Sr₄SbAs (space group No. 123), barium replacing strontium (BaSr), substituted fraction x = 1/16 by r2SCAN+D3(BJ)+SOC (remark: doubtful: it includes the strain energy of another functional's geometry) => substitution energy 0.0 eV
La₅P₄S (space group No. 139), (001) surface, 14.9 Å thick film by HSE06 hybrid DFT => WF 3.2 eV
AgCuIn₄ (space group No. 69), cobalt replacing copper (CoCu), substituted fraction x = 1/4 by r2SCAN meta-GGA => DOS near E_F (about ±0.4 eV) 0.418 states/eV per atom
Y2NiAl4Si2 (space group C2/m), Co substituting for Ni, 1 in 4 by r2SCAN meta-GGA => unit-cell parameter a 5.790 Å, unit-cell edge length b 5.791 Å, c-axis lattice parameter 10.04 Å, average bond length at the dopant site (8 nearest neighbors) 2.400 Å, lattice volume change on a per-atom basis -0.068 %
Li₂RaSiS₄ (space group No. 121), (100) surface, 9.9 Å thick film by PET-MAD-S 1.6 (machine-learned potential) => surface energy per unit area 0.5 J/m²
RbMgAgTe₂ (space group No. 119), (100) surface, 9.0 Å thick film by SOGGA (remark: doubtful: the cells may differ in a second way, such as a distortion that only some of them made, so their differences needn't come from the stated change) => theoretical direct gap E_g,dir 1.430 eV
PtSiS (space group Pca21), (100) surface, 11.5 Å film by EV93 => CBM depth below vacuum 4.3 eV
Ca₅Ag (space group No. 12) by DFT (PBEsol) => V/N 35 Å³/atom
Mn₄SnO₈ (space group No. 12), phosphorus replacing oxygen (PO) (site 2 of 3), substituted fraction x = 1/16 by DFT (PBEsol) (remark: not the ground state; doubtful: the moment doesn't fit the electron count, so bands are partly filled on this k-mesh) => theoretical HOMO-LUMO gap 0.000 eV
ScPt₃Al₂ (space group No. 194) by PET-MAD-S 1.6 (machine-learned potential) => K_0 157 GPa
Ir₃Rh (space group No. 123), copper replacing iridium (CuIr) (next to 12 Ir), substituted fraction x = 1/24 by r2SCAN meta-GGA => unit-cell parameter a 2.706 Å, c-axis lattice parameter 7.658 Å, average bond length at the dopant site (12 nearest neighbors) 2.701 Å, lattice volume change on a per-atom basis -0.486 %
MnFe3CoPd2Ni (space group C2/m) by DFT (PBEsol) => DOS near E_F (about ±0.4 eV) 1.119 states/eV per atom, degree of spin polarisation around E_F -27.18 %, polycrystalline shear modulus in the Voigt-Reuss-Hill approximation 74.56 GPa, E_VRH 194.8 GPa, maximum site-projected spin moment 3.100 μB, polycrystalline Poisson's ratio ν (Hill average) 0.306